Calculated properties

Calculations on Cl(i) in AuAl [P2_1/m] (β = 92° cell, defect forces one Au out of its lattice position) with r2SCAN (remark: not checked against measurements; a lower pair with a displaced host atom isn't counted; may depend on the cell's size) yield an E_f − E_f,min for Cl sites, Au-rich limit bounded by zero native defect formation energy of 1.05 eV, an E_f − E_f,min for Cl sites, Al-rich limit bounded by zero native defect formation energy of 2.01 eV and an E_f − E_f,min for Cl sites at mid-range chemical potentials of 1.53 eV.